Computed values

the aqueous equilibrium [TeF(OH)3(H2O)] ⇌ [TeOF(OH)2]⁻ + H2O + H⁺ was studied in r2SCAN-D4/SMD//B3LYP-D4 with no outer waters and a literature proton hydration energy (remark: the same calculation in ωB97M-V/SMD missed its lab check; the method's mean absolute error on like measurements is 4.0 log units), where its pKa at 25 °C equals 6.5.
the dissociation step [Ce(C$_6$H$_6$O$_7$)(H$_2$O)$_6$]⁺ = [Ce(C$_6$H$_5$O$_7$)(H$_2$O)$_6$] + H⁺ (aqueous) (ligand, in any protonation state: citrate) was studied in r2SCAN-D4/SMD//B3LYP-D4 with 12 explicit outer waters (remark: the same calculation in ωB97M-V/SMD missed its lab check; the method's mean absolute error on like measurements is 2.6 log units; Ce's f orbital was held fixed, which can move it by several kJ/mol), where its pKa at 25 °C equals 1.2.
Within DLPNO-CCSD(T)/CBS//B3LYP-D4 plus ωB97M-V/SMD solvation with no outer waters and a literature proton hydration energy, the dissociation step [Cd(CH$_2$N$_5$)(H$_2$O)$_5$]⁺ = [Cd(CH$_2$N$_5$)(OH)(H$_2$O)$_4$] + H⁺ (aqueous) (ligand, in any protonation state: 5-aminotetrazolate) (remark: the same calculation in ωB97M-V/SMD missed its lab check; the method's mean absolute error on like measurements is 4.4 log units) is found to have a pKa at 25 °C of 10.4.
Within ωB97M-V/SMD//B3LYP-D4 with no outer waters and a literature proton hydration energy, the aqueous equilibrium [Pd(C2H7NO)(H2O)2]²⁺ ⇌ [Pd(C2H6NO)(H2O)2]⁺ + H⁺ (ligand, in any protonation state: ethanolamine) (remark: this method missed its lab check; the method's mean absolute error on like measurements is 4.1 log units) is found to have a pKa at 25 °C of -0.8 and a standard Gibbs energy of reaction at 25 °C of -4.4 kJ/mol.
the dissociation step [Ru(CH$_3$N$_5$)$_2$(OH)$_2$(H$_2$O)$_2$]⁺ = [Ru(CH$_2$N$_5$)(CH$_3$N$_5$)(OH)$_2$(H$_2$O)$_2$] + H⁺ (aqueous) (ligand, in any protonation state: 5-aminotetrazolate) was studied in PBE0-D3(BJ)/SMD//B3LYP-D4 with 12 explicit outer waters (remark: the same calculation in ωB97M-V/SMD missed its lab check; the method's mean absolute error on like measurements is 2.2 log units), where its pKa at 25 °C equals 0.2.
Within PBE0-D3(BJ)/SMD//B3LYP-D4 with 12 explicit outer waters, the aqueous equilibrium [Zr(C2O4)2(H2O)4] ⇌ [Zr(C2O4)2(OH)(H2O)3]⁻ + H⁺ (ligand, in any protonation state: oxalate) (remark: the same calculation in ωB97M-V/SMD missed its lab check; the method's mean absolute error on like measurements is 2.2 log units) is found to have a pKa at 25 °C of 3.9.
the aqueous-phase conversion of [Pt(C$_3$H$_3$O$_4$)(H$_2$O)$_3$]⁺ to [Pt(C$_3$H$_2$O$_4$)(H$_2$O)$_2$] with release of H$_2$O and H⁺ (ligand, in any protonation state: malonate) was studied in PBE0-D3(BJ)/SMD//B3LYP-D4 with no outer waters and a literature proton hydration energy (remark: the same calculation in ωB97M-V/SMD missed its lab check; the method's mean absolute error on like measurements is 4.1 log units; a structure keeps a stray imaginary mode), where its pKa at 25 °C equals -4.1.
Within r2SCAN-D4/SMD//B3LYP-D4 with 12 explicit outer waters, the acid dissociation [Zr(C$_2$H$_5$NO$_2$)(OH)$_2$(H$_2$O)$_4$]²⁺ ⇌ [Zr(C$_2$H$_4$NO$_2$)(OH)$_2$(H$_2$O)$_3$]⁺ + H$_2$O + H⁺ in water (ligand, in any protonation state: glycinate) (remark: the same calculation in ωB97M-V/SMD missed its lab check; the method's mean absolute error on like measurements is 2.6 log units) is found to have a pKa at 25 °C of -2.0.
the aqueous equilibrium [Pb(H3SiO4)(H2O)3]⁺ ⇌ [Pb(H3SiO4)(OH)(H2O)2] + H⁺ (ligand, in any protonation state: silicate) was studied in PBE0-D3(BJ)/SMD//B3LYP-D4 with no outer waters and a literature proton hydration energy (remark: the same calculation in ωB97M-V/SMD missed its lab check; the method's mean absolute error on like measurements is 4.1 log units), where its pKa at 25 °C equals 8.2.
Within ωB97M-V/C-PCM//B3LYP-D4 with no outer waters and a literature proton hydration energy, the aqueous-phase conversion of [La(HO$_2$)$_2$(H$_2$O)$_5$]⁺ to [La(HO$_2$)$_2$(OH)(H$_2$O)$_3$] with release of H$_2$O and H⁺ (ligand, in any protonation state: peroxide) (remark: the same calculation in ωB97M-V/SMD missed its lab check) is found to have a pKa at 25 °C of 13.7.
Ru(C$_3$H$_2$O$_4$)(H$_2$O)$_4$(aq) + H$_2$O = Ru(C$_3$H$_2$O$_4$)(OH)(H$_2$O)$_4$⁻ + H⁺ (ligand, in any protonation state: malonate) was studied in ωB97M-V/SMD//B3LYP-D4 with no outer waters and a literature proton hydration energy (remark: this method missed its lab check; the method's mean absolute error on like measurements is 4.1 log units), where its pKa at 25 °C equals 15.6 and its standard Gibbs energy of reaction at 25 °C equals 88.9 kJ/mol.